Computed values

formula; symmetry; system; method; remark; result
CrGaNbVO8; Cm; -; SevenNet-0 (machine-learned potential); -; bulk modulus K 85 GPa
MgNa2C2O6; R-3; -; HSE; -; theoretical minimum direct band gap 6.650 eV
TaMg2N3; C2/c; -; DD-r²SCANH; -; theoretical minimum direct band gap 3.917 eV
SnIn5Sb3Te; P1; -1.2% [010] uniaxial strain; PET-OMat-S (machine-learned potential); -; lowest zone-center optical phonon frequency (negative if imaginary) 40.12 cm-1
SrSb2HfO6; R3; -; GGA-PBEsol; -; static dielectric constant ε_0 9.8
In3TlK2Br6; C2; -; DSH; -; theoretical E_gap 3.59 eV
NaBrF2; P6_3/mmc; -; BLYP; -; harmonic average of the effective mass of holes over crystal directions 1.551 m0
Ga2Se2Te; I4_1md; -; r²SCAN; -; static dielectric constant ε_0 8.8
HfZr2GeO8; P2/m; -; GGA-PBEsol; without LO-TO splitting; highest phonon wavenumber at q = 0 (without LO–TO splitting) 784 cm-1
ZnCd2BeTe4; R3m; -; r²SCAN; -; "lowest zone-center optical phonon frequency (negative if imaginary) 24.71 cm-1; ⟨ε_∞⟩ 7.468; isotropically averaged refractive index n(λ → ∞) 2.733"
BiInCdMg; Pmmm; -; GGA-PBEsol; -; "density of states N(E) averaged over approximately E_F ± 0.4 eV 0.407 states/eV per atom; ω_max(Γ) of the simulation cell 183.9 cm-1"
In2MgSr3; P4/mmm; -; HSE; -; V/N 34.9 A^3/atom
PbZnPAs; R3m; -; r²SCAN; -; "calculated density 6.244 g cm⁻³; mean distance to the closest neighbouring atom 2.498 Å; length of lattice vector a 4.121 Å; unit-cell edge length c 20.53 Å; mean bond length between the Pb site and its 4 nearest neighbours 2.675 Å"
antiperovskite AlLa3N; Pm-3m; -; r²SCAN; -; V/N 26.5 A^3/atom
Re2SSeTe2; R3m; -; GGA-PBEsol; -; "density of states N(E) averaged over approximately E_F ± 0.2 eV 0.925 states/eV per atom; spin polarization ratio near the Fermi energy 29.48 %; highest spin moment of any atom 0.637 μB"
Cu2SiSe3; Imm2; -; GGA-PBEsol; without LO-TO splitting; highest phonon wavenumber at q = 0 (without LO–TO splitting) 414 cm-1
InLi2RbCl6; R-3; -; r²SCAN; -; effective mass of electrons 0.89 m0
Al7P3Bi2Sb2; R3m; -; r²SCAN; -; theoretical minimum direct band gap 0.190 eV
Mg3BN3; P4/mmm; -; mBJ; -; effective mass of electrons 0.37 m0
Cs2H2S; I4/mmm; -; PET-OMAD-S (machine-learned potential); -; "G_H 14.31 GPa; modulus of elasticity (Hill average) 33.88 GPa; elastic stiffness coefficient c11 42.68 GPa; elastic stiffness coefficient c12 22.89 GPa; elastic stiffness coefficient c13 -3.65 GPa; elastic stiffness coefficient c33 47.06 GPa"
AgTi4; I4/mmm; -; PET-OMat-S (machine-learned potential); -; "G_H 40.90 GPa; modulus of elasticity (Hill average) 107.7 GPa; elastic stiffness coefficient c11 163.9 GPa; elastic stiffness coefficient c12 41.29 GPa; elastic stiffness coefficient c13 84.65 GPa; elastic stiffness coefficient c33 132.4 GPa"
Y4SiGe3O14; Pm; -; r²SCAN; -; "⟨ε_∞⟩ 3.303; isotropically averaged refractive index n(λ → ∞) 1.817"
AuLaSrSTe2; Cmcm; -; GGA-PBEsol; -; "harmonic average of the effective mass of holes over crystal directions 0.268 m0; G_H 27.75 GPa; modulus of elasticity (Hill average) 70.18 GPa; Poisson's ratio from the Hill-averaged bulk and shear moduli 0.265; speed of sound (longitudinal, polycrystalline) 3.507 km/s"
Ga2BP3; Cmc2_1; -; r²SCAN; -; "length of lattice vector a 10.89 Å; b lattice parameter 6.278 Å; unit-cell edge length c 5.951 Å; calculated density 3.971 g cm⁻³; mean distance to the closest neighbouring atom 2.107 Å; shortest P–neighbor distance in the first coordination shell 1.985 Å"